formula & symmetry & system & functional & remark & result \\
\hline
Ba2LaRuO6 & P-1 & +1% (100) biaxial strain & DFT-HSE06 & not the ground state & maximum distance from Ba to its first-shell neighbors 3.305 angstrom; strain perpendicular to the (100) plane -1.026 % \\
InGa2AlAs4 & Amm2 & [100] axis strained uniaxially by -2% & DFT-HSE06 & - & computed Eg (direct) 1.079 eV; elastic strain energy 3.365 meV atom⁻¹; tension-positive uniaxial stress -2.241 GPa \\
BaSrZnSb2 & Cmc2_1 & - & DFT-HSE06 & - & lowest Γ-point phonon frequency excluding acoustic modes (imaginary reported as negative) 53.08 1/cm \\
WMoSiGe3 & Cm & +1% uniaxial strain along [100], other dimensions held & HSEsol & - & mean density of states in a window of roughly ±0.2 eV centred on EF 0.081 states/eV per atom; elastic strain energy 2.082 meV atom⁻¹; tension-positive uniaxial stress 4.636 GPa \\
ZrMoS4 & Pm & -1.5% (001) biaxial strain & rVV10 & - & volume per atom 19.9 Å³ per atom \\
Lu2PbBr2 & R-3m & - & rVV10 & - & mean density of states in a window of roughly ±0.2 eV centred on EF 0.186 states/eV per atom; Voigt–Reuss–Hill shear modulus 13.97 GPa; aggregate Young's modulus Y (VRH) 35.73 GPa; C11 54.91 GPa; C12 19.31 GPa; C13 16.15 GPa \\
Ti2Nb2N3 & C2/m & - & DFT-r2SCAN & - & mean density of states in a window of roughly ±0.2 eV centred on EF 0.463 states/eV per atom \\
WAl2 & Cmcm & - & DFT-PBEsol & doubtful & bulk resistivity × MFP, directional mean 32.97 10⁻¹⁶ Ω m² \\
Mo3Ni2 & C2/m & lattice parameters set to Fe3Ni2 values & DFT-PBEsol & - & mean density of states in a window of roughly ±0.2 eV centred on EF 0.401 states/eV per atom \\
ordered ZrTe0.75Se0.25 & C2 & - & SG4 & - & formation enthalpy -1.10 eV/atom \\
Zr3AgZn2 & P4mm & - & MACE-MPA-0 (machine-learned potential) & - & volume per atom 19.3 Å³ per atom \\
Ba3SrNb2O9 & P-3m1 & -1.5% (10-10) biaxial strain & DFT-PBEsol & - & elastic strain energy 3.758 meV atom⁻¹; average in-plane stress (tensile positive) -2.584 GPa \\
Cu2MnI4 & I-42m & - & DFT-r2SCAN & - & hole effective mass (harmonic mean over directions) 0.998 mₑ; highest zone-center phonon frequency of the computed cell 198.4 1/cm; largest local spin magnetic moment μ_spin 4.518 μ_B \\
Sn2SSeTe2 & P3m1 & -2% (0001) biaxial strain & optB86b-vdW & - & mean density of states in a window of roughly ±0.2 eV centred on EF 0.382 states/eV per atom \\
BaZn2GeSn & I4mm & - & optPBE-vdW & - & mean density of states in a window of roughly ±0.2 eV centred on EF 0.266 states/eV per atom \\
CuZnAs & P6_3mc & +2.4% (11-20) biaxial strain & HSE12s & - & elastic strain energy 7.103 meV atom⁻¹; average in-plane stress (tensile positive) 2.410 GPa \\